DFT results

Formula	Space group	System	Theory	Remark	Result
TiB₂	P6/mmm, #191	substitutional W impurity at the Ti site (W_Ti), rich limits set by the pure elements or spontaneous vacancies, ignoring other compounds	RPBE on r²SCAN geometries	not checked against measurements; may not be converged with the cell's size	defect formation energy of dissolved W, Ti-rich chemical potentials, bulk W reference 2.01 eV; defect formation energy of dissolved W, B-rich chemical potentials, bulk W reference -1.10 eV
a-SiN:H ([H] = 20 at.%, cell composition Si₄₄N₆₂H₂₆)	-	one HF molecule, at one cell's lowest site, centred 2.1 Å from the nearest atom of the undisturbed glass, closest contact H to N 1.70 Å	rev-vdW-DF2 on r²SCAN+rVV10 geometries	not checked against measurements; the glass is a bond-switching model; for the intact gas, which may also react with the glass	gas insertion energy E_ins (w.r.t. the free gas, negative for binding) -0.65 eV
an extra Ru atom in silicon-rich hydrogenated amorphous silicon nitride (SiN:H) with 13% H	-	charge 0, mean over cells' lowest sites	PBEsol on r²SCAN geometries	not checked against measurements; the glass is a bond-switching model	heat of solution relative to bulk Ru 0.49 eV; formation energy with μ_Ru set to the energy of an isolated Ru atom -7.28 eV
TiN	Fm-3m, #225	He in an interstitial position (Heᵢ), most stable site, He next to 4 N and 4 Ti, He taken from He gas	DFT (r2SCAN)	not checked against measurements	dissolution energy neglecting zero-point vibrations 5.04 eV; dissolution energy including zero-point vibrational energy 5.19 eV
SiO₂ with an amorphous structure	-	one H2 molecule, at one cell's lowest site, centred 3.22 Å from the nearest atom of the undisturbed glass, closest contact H to O 2.97 Å	r²SCAN on r²SCAN+rVV10 geometries	not checked against measurements; a learned potential made the glass	gas insertion energy E_ins (w.r.t. the free gas, negative for binding) -0.04 eV
an extra Mg atom in amorphous W2C	-	relaxed from the largest voids, mean over sites	PBEsol on r²SCAN geometries	not checked against measurements; a learned potential made the glass	heat of solution relative to bulk Mg 0.89 eV
non-crystalline SiO₂ with 1 mol of OH per 6 mol of Si (simulation cell Si₃₆O₇₅H₆)	-	one Xe atom, at one cell's lowest site, centred 2.97 Å from the nearest atom of the undisturbed glass, closest contact Xe to O 3.22 Å	PBE0-D3(BJ) on r²SCAN+rVV10 geometries	not checked against measurements; the glass is a bond-switching model	gas insertion energy E_ins (w.r.t. the free gas, negative for binding) -0.10 eV
Mo	Im-3m	interstitial H, most stable site, H next to 4 Mo, H taken from H2 gas	DFT (r2SCAN)	-	dissolution energy neglecting zero-point vibrations 0.61 eV; dissolution energy including zero-point vibrational energy 0.73 eV
hydrogenated amorphous carbon (a-C:H) with 36% H (modelled as C96H54)	-	one Xe atom, at one cell's lowest site, centred 2.79 Å from the nearest atom of the undisturbed glass, closest contact Xe to H 2.85 Å	PBE0-D3(BJ) on r²SCAN+rVV10 geometries	not checked against measurements; the glass is a bond-switching model	gas insertion energy E_ins (w.r.t. the free gas, negative for binding) -0.38 eV
single interstitial Na atom in a-LaAlO₃	-	charge +1, Fermi level at mid-gap, mean over cells' lowest sites	PBEsol on r²SCAN geometries	not checked against measurements; a learned potential made the glass	heat of solution relative to bulk Na -0.98 eV; formation energy with μ_Na set to the energy of an isolated Na atom -2.14 eV
borosilicate glass (BSG) with 4 B atoms per 15 Si atoms (Si₃₀B₈O₇₂ cell)	-	one H2 molecule, at one cell's lowest site, centred 2.86 Å from the nearest atom of the undisturbed glass, closest contact H to O 2.61 Å	PBE0-D3(BJ) on r²SCAN+rVV10 geometries	not checked against measurements; the glass is a bond-switching model	gas insertion energy E_ins (w.r.t. the free gas, negative for binding) -0.13 eV
an extra Ca atom in amorphous Ta2O5	-	charge +2, Fermi level at mid-gap, mean over cells' lowest sites	PBEsol on r²SCAN geometries	not checked against measurements; a learned potential made the glass	heat of solution relative to bulk Ca -5.71 eV; formation energy with μ_Ca set to the energy of an isolated Ca atom -7.82 eV